Simulation summary

gaseous TiF2Cl⁻, triplet, anion of: chlorodifluorotitanium
functional: ωB97X-D3(BJ)
remark: a ground state's spin is unsure
harmonic vibrational frequency of mode 1 of 6 (ascending order): 92 cm-1
harmonic vibrational frequency of mode 2 of 6 (ascending order): 112 cm-1
harmonic vibrational frequency of mode 3 of 6 (ascending order): 144 cm-1
harmonic vibrational frequency of mode 4 of 6 (ascending order): 329 cm-1
harmonic vibrational frequency of mode 5 of 6 (ascending order): 545 cm-1
harmonic vibrational frequency of mode 6 of 6 (ascending order): 599 cm-1

a-InGaZnO (In:Ga:Zn = 1:3:2), O atom (neighbours Zn at 1.95 Å (which has 4 O), Zn at 2.04 Å (4 O), In at 2.10 Å (5 O), In at 2.14 Å (6 O)), non-defective cell, melt-quench realization 2, spectrum broadened by 1 eV, photon energies calibrated using the experimental ZnO peak
functional: r²SCAN with half a core hole
remark: such values missed their lab check; a learned potential made the glass
O K-edge absorption onset at a cross section of 0.25 Mb: 531.86 eV
centroid energy of the O K-edge absorption spectrum between 528 and 548 eV: 539.07 eV
energy position of peak 1 of 3 in the O K-edge X-ray absorption near-edge structure: 533.5 eV
absorption peak position E_peak at the O K edge (peak 2 of 3): 537.1 eV
O K-edge absorption peak energy (3rd of 3 peaks): 541.5 eV

4H-silicon carbide, Cl_i diffusion, path: the lowest for long-range travel within one plane, charge +1
functional: DFT-HSE06
remark: not checked against measurements
ΔP_min, lowest principal value of the transition-state elastic dipole tensor less the orientational average of the ground-state one (P > 0 for expansion): -20.8 eV
middle eigenvalue of ΔP = P_saddle − ⟨P_ground state⟩, with ⟨ ⟩ the average over orientations (positive for lattice expansion): 4.1 eV
highest principal value of the activation elastic dipole tensor (saddle point minus orientation-averaged ground state, positive for expansion): 25.6 eV

CH2C(CH2)NH2 adsorbed on Ni-terminated δ-Ni2Si(100) (axes b < a < c)
functional: optB88-vdW//rev-vdW-DF2
remark: the same calculation in rev-vdW-DF2 missed its lab check
energy of formation from CH4(g), NH3(g) and H2(g): 1.90 eV

HZO (HfZrO4) [Cmmm, orthorhombic], interstitial Si (Si_i)
functional: DD-RSH-CAM
shortest Si–O bond length, q = +4: 1.63 Å
shortest Si–O bond length, q = +2: 1.66 Å
shortest Si–O bond length, q = -2: 1.78 Å
shortest Si–Hf bond length, q = -4: 2.54 Å

organosilicate glass (SiCOH) with two methyl groups to three Si (modelled as Si27C18O45H54), reaction Si-O + NH3 → Si-NH2 + H-O of one molecule with one Si-O bond, at one 1.64 Å bond picked for a low transition state, with the attacked Si bonded to 3 O and 1 C, and the leaving O to 2 Si at an angle of 130° to the bond
functional: PBE0-D3(BJ) on r²SCAN+rVV10 geometries
remark: not checked against measurements; the glass is a bond-switching model
energy of the molecular precursor state relative to the gas-phase molecule plus the empty glass: -0.20 eV

single aluminum atom on the (111) face of silver, no reaction with the surface
functional: r²SCAN+rVV10
remark: this method missed its lab check
E_bind vs. free atom (> 0 if bound): 2.64 eV

the reaction SiHCH3* → CH3* + SiH* on Si-terminated TiSi(210) (axes b < c < a)
functional: harmonic transition-state theory on r²SCAN+rVV10//rev-vdW-DF2
remark: the same calculation in rev-vdW-DF2 missed its lab check on barriers
log10 k_fwd (s⁻¹) at 200 °C: -1.7
log10 k_fwd (s⁻¹) at 300 °C: 0.9
log10 k_fwd (s⁻¹) at 400 °C: 2.7
log10 k_b (s⁻¹ per site, unit coverages) at 300 °C: 8.3

α-quartz silica, N–Al complex (N_O–Al_Si), charge 0, spin 1, about C1 symmetry, nucleus: O with 2 Si at 1.59 to 1.63 Å, 2.72 Å from the atom with the most spin
functional: r²SCAN on HSE06 geometries
nuclear quadrupole coupling constant of ¹⁷O: -4.82 MHz
atomic spin population (Voronoi partitioning): 0.016 electrons

tungsten disilicide (WSi2) [I4/mmm, tetragonal], Au diffusing by the vacancy mechanism, W-substitutional, in a pair with V_W, rich limits at Δμ_i = 0 or zero vacancy formation energy, whichever is reached first, without other compounds
functional: optB86b-vdW on r²SCAN geometries
remark: the same calculation in r2SCAN missed its lab check; may not be converged with the cell's size; an upper bound; diffusion in real samples may be far faster
diffusion activation energy at the equilibrium vacancy concentration under W-rich conditions: 8.96 eV
diffusion activation energy at the equilibrium vacancy concentration under Si-rich conditions: 8.04 eV

Si–N scission reaction between F⁻ and a water-solvated silicon nitride cluster (Si(OH)3-NH2), 4 additional explicit H₂O, etchant at 1 mol L⁻¹, associative reaction path
functional: ωB97M-V/C-PCM//B3LYP-D4
remark: this method missed its lab check; ωB97M-V's Si-N barriers are far below those from measured etch rates
Gibbs free energy barrier at 25 °C (largest rise from the reactants or any preceding minimum): 40.9 kJ mol⁻¹
base-10 logarithm of the per-bond Eyring rate in s⁻¹ at 25 °C and an etchant concentration of 1 mol L⁻¹: 5.6

IrH(PF3)3(ads) → Ir(PF3)3(ads) + H(ads) on IrAl(110) with mixed Al/Ir termination
functional: optB88-vdW//rev-vdW-DF2
remark: the same calculation in rev-vdW-DF2 missed its lab check
forward activation barrier from the adsorbed reactant: 0.04 eV